According to TASK, oxygen vacancy (V_O) close to the interface between amorphous Al2O3 and amorphous InGaZnO4 (5.1 Å into the a-Al2O3 from interface 1) (remark: one site in one model; one charge is only metastable; the same calculation in HSE06 missed its lab check) has a thermodynamic transition level ε(+1/0) relative to the valence band maximum of amorphous InGaZnO4 of 2.76 eV. At the HISS level, V_O–H complex near the a-SiO2/a-InGaZnO4 interface (2.2 Å into the a-InGaZnO4 from interface 1) (remark: one site in one model; one charge is only metastable; the glass itself may hold the carrier; the passivant doesn't stay bonded at the defect; includes a wider rearrangement of the stack; its depth differs with its charge; the same calculation in HSE06 missed its lab check) shows a thermodynamic transition level ε(+3/+2) relative to the valence band maximum of amorphous InGaZnO4 of 4.51 eV.